CuPdSbO [P4/nmm, tetragonal]
functional: r²SCAN
density of states within about 0.2 eV of the Fermi level: 0.518 states/eV per atom

NaLaBaS$_3$ [Cmcm, orthorhombic]
functional: r²SCAN
electron effective mass: 0.63 electron masses